rev-vdW-DF2//r²SCAN+rVV10 gives the reaction O(g) → O(surface) on initially bare Al(111), after adsorbing 4.8 O per nm² (0.83 nm² cell) (remark: r2SCAN+rVV10 missed its lab check) an avg. reaction energy, zero to current coverage of -7.70 eV.
RPBE//r²SCAN+rVV10 gives the reaction 1/2 Cl2(g) → Cl(surface) on Ru(0001) slab, initially bare, with Cl surface coverage of 7.9 atoms per square nanometre (0.76 nm² supercell) (remark: r2SCAN+rVV10 missed its lab check) an avg. reaction energy, zero to current coverage of -1.67 eV and an interval-averaged reaction energy (coverage from 5.3/nm² to the current coverage) of -0.91 eV.
r²SCAN+rVV10 gives the reaction OH(surface) + 1/2 Br2(g) → Br(surface) + 1/2 O2(g) + 1/2 H2(g) on hydroxylated α-Al2O3(0001), with 15.3 bridging OH per nm², after replacing 5.1 OH per nm² by Br (1.37 nm² cell) (remark: not checked against measurements; a rebuilt layer, which a real surface needn't reach) an avg. reaction energy, zero to current coverage of 2.43 eV.
r²SCAN+rVV10 predicts that the reaction O(surface) + Cl2(g) → 2 Cl(surface) + 1/2 O2(g) on rearranged form of bare β-Ga2O3(010), after replacing 2.9 O per nm² by 2 Cl each (1.37 nm² cell) (remark: not checked against measurements; a rebuilt layer, which a real surface needn't reach) has an avg. reaction energy, zero to current coverage of -1.85 eV.
HSE06//r²SCAN+rVV10 gives the reaction 1/2 Cl2(g) → Cl(surface) on Si(100)-p(2×2) + 3.4 Cl/nm², adsorbed on the bare buckled-dimer surface (1.18 nm² supercell) (remark: r2SCAN+rVV10 missed its lab check on metals) an avg. reaction energy, zero to current coverage of -2.66 eV and an interval-averaged reaction energy (coverage from 1.7/nm² to the current coverage) of -2.65 eV.
RPBE//r²SCAN+rVV10 gives the reaction HCl(g) → Cl(surface) + 1/2 H2(g) on Pd(110) slab, initially bare, with Cl surface coverage of 7.0 atoms per square nanometre (0.86 nm² supercell) (remark: r2SCAN+rVV10 missed its lab check; its electronic state is in doubt; r2SCAN+rVV10's magnetism here may be an artefact) an avg. reaction energy, zero to current coverage of -0.31 eV.
RPBE//r²SCAN+rVV10 predicts that the reaction O(surface) + 2 HBr(g) → 2 Br(surface) + H2O(g) on Br-substituted anatase TiO2(101), with 5.2 O/nm² of the initially bare surface replaced by 2 Br per O (1.16 nm² supercell) (remark: not checked against measurements; a rebuilt layer, which a real surface needn't reach) has an avg. reaction energy, zero to current coverage of -0.10 eV and an interval-averaged reaction energy (coverage from 3.4/nm² to the current coverage) of -0.19 eV.
RPBE//r²SCAN+rVV10 gives the reaction H(g) → H(surface) on H-covered InP(110) at a coverage of 10.9 H atoms/nm², starting from the clean surface (1.47 nm² supercell) (remark: r2SCAN+rVV10 missed its lab check on metals; a rebuilt layer, which a real surface needn't reach) an avg. reaction energy, zero to current coverage of -2.26 eV.
RPBE//r²SCAN+rVV10 predicts that the reaction N(surface) + H2O(g) + 1/2 H2(g) → O(surface) + NH3(g) on initially bare TiN(100) after replacing 11.2 N per nm² with O (0.71 nm² supercell) (remark: not checked against measurements; the slab may be too thin) has an avg. reaction energy, zero to current coverage of -0.13 eV and an interval-averaged reaction energy (coverage from 8.4/nm² to the current coverage) of 0.16 eV.
HSE06//r²SCAN+rVV10 gives the reaction NH2(surface) + HCl(g) → Cl(surface) + NH3(g) on rearranged form of α-cristobalite SiO2(101) with NH2, after replacing 3.7 NH2 per nm² by Cl (1.63 nm² cell) (remark: not checked against measurements; the surface is metastable, as it has a lower form) an avg. reaction energy, zero to current coverage of -0.28 eV and an interval-averaged reaction energy (coverage from 2.5/nm² to the current coverage) of -0.24 eV.
r²SCAN+rVV10 predicts that the reaction HCl(g) → Cl(surface) + 1/2 H2(g) on 1L-MoS2 after adsorption of 11.5 Cl/nm² (1.40 nm² supercell) (remark: not checked against measurements; a rebuilt layer, which a real surface needn't reach) has an avg. reaction energy, zero to current coverage of 0.92 eV.
HSE06//r²SCAN+rVV10 gives the reaction HF(g) → HF(surface, split or whole) on hydroxylated (0001) surface of wurtzite ZnO, bearing 5.6 bridging OH per nm², after uptake of 7.4 HF per nm² (1.08 nm² supercell) (remark: not checked against measurements; a rebuilt layer, which a real surface needn't reach; the polar slab has an unscreened field) an avg. reaction energy, zero to current coverage of -1.22 eV and an interval-averaged reaction energy (coverage from 5.6/nm² to the current coverage) of -0.51 eV.
RPBE//r²SCAN+rVV10 gives the reaction O(surface) + F2(g) → 2 F(surface) + 1/2 O2(g) on fluorinated MgO(111), with 13.1 bridging F per nm², after replacing 1.1 O per nm² by 2 F each (0.92 nm² cell) (remark: not checked against measurements; a rebuilt layer, which a real surface needn't reach) an avg. reaction energy, zero to current coverage of -3.52 eV.
HSE06//r²SCAN+rVV10 gives the reaction OH(surface) + 1/2 F2(g) → F(surface) + 1/2 O2(g) + 1/2 H2(g) on Si0.5Ge0.5(100), with OH on each dimer's Si and H on its Ge, on alternate sides of the row, after replacing 0.8 OH per nm² by F (1.23 nm² supercell) (remark: r2SCAN+rVV10 missed its lab check on metals; one random arrangement of the alloy) an avg. reaction energy, zero to current coverage of -0.70 eV.
rev-vdW-DF2//r²SCAN+rVV10 gives the reaction OH(surface) + HBr(g) → Br(surface) + H2O(g) on hydroxyl-terminated monoclinic-phase HfO2(001) carrying 7.6 bridging OH groups per nm², after 1.9 OH groups per nm² were each replaced by one Br (1.05 nm² supercell) (remark: not checked against measurements) an avg. reaction energy, zero to current coverage of 0.00 eV and an interval-averaged reaction energy (coverage from 0.9/nm² to the current coverage) of 0.05 eV.
RPBE//r²SCAN+rVV10 gives the reaction NH3(g) → N(surface) + 3/2 H2(g) on initially bare Ge(100), with buckled dimers (p(2×2)), after adsorbing 1.6 N per nm² (1.28 nm² cell) (remark: r2SCAN+rVV10 missed its lab check on metals; a rebuilt layer, which a real surface needn't reach) an avg. reaction energy, zero to current coverage of 1.39 eV.
RPBE//r²SCAN+rVV10 gives the reaction HBr(g) → Br(surface) + 1/2 H2(g) on Br-covered NiAl(110) at a coverage of 8.7 Br atoms/nm², starting from the clean surface (0.92 nm² supercell) (remark: r2SCAN+rVV10 missed its lab check) an avg. reaction energy, zero to current coverage of -0.66 eV.
RPBE//r²SCAN+rVV10 gives the reaction 1/2 Cl2(g) → Cl(surface) on Cu(110) slab, initially bare, with Cl surface coverage of 1.4 atoms per square nanometre (0.72 nm² supercell) (remark: r2SCAN+rVV10 missed its lab check) an avg. reaction energy, zero to current coverage of -1.84 eV.
(RPA+rSE)@PBEsol//r²SCAN+rVV10 gives the reaction OH(surface) + HBr(g) → Br(surface) + H2O(g) on rearranged configuration of the OH-covered amorphous InGaZnO4 surface after exchange of 3.4 OH groups per nm² for Br (1.16 nm² supercell) (remark: not checked against measurements; a rebuilt layer, which a real surface needn't reach; one patch of a glass that a learned potential made) an avg. reaction energy, zero to current coverage of -0.68 eV.
RPBE//r²SCAN+rVV10 predicts that the reaction HF(g) → HF(surface, split or whole) on AlN(10-10), with one NH2 on each top Al and one H on each top N, after adsorbing 8.6 HF per nm² (0.93 nm² supercell) (remark: not checked against measurements; a rebuilt layer, which a real surface needn't reach) has an avg. reaction energy, zero to current coverage of -1.42 eV and an interval-averaged reaction energy (coverage from 6.5/nm² to the current coverage) of -1.74 eV.
RPBE//r²SCAN+rVV10 predicts that the reaction 1/2 F2(g) → F(surface) on initially bare Mo(110), after adsorbing 10.7 F per nm² (0.84 nm² cell) (remark: r2SCAN+rVV10 missed its lab check) has an avg. reaction energy, zero to current coverage of -3.64 eV and an interval-averaged reaction energy (coverage from 7.2/nm² to the current coverage) of -3.53 eV.
r²SCAN+rVV10 gives the reaction Cl(g) → Cl(surface) on Ir(111) slab, initially bare, with Cl surface coverage of 3.9 atoms per square nanometre (0.76 nm² supercell) (remark: this method missed its lab check) an avg. reaction energy, zero to current coverage of -3.30 eV.
r²SCAN+rVV10 gives the reaction H(g) → H(surface) on initially bare NiSi(010), in the setting Pnma, whose b is the shortest axis, after adsorbing 0.9 H per nm² (1.13 nm² cell) (remark: not checked against measurements; the starting surface has a lower form) an avg. reaction energy, zero to current coverage of -3.00 eV.
r²SCAN+rVV10 gives the reaction H(g) → H(surface) on rearranged form of bare C54-TiSi2(001), after adsorbing 3.8 H per nm² (1.57 nm² cell) (remark: not checked against measurements) an avg. reaction energy, zero to current coverage of -2.55 eV.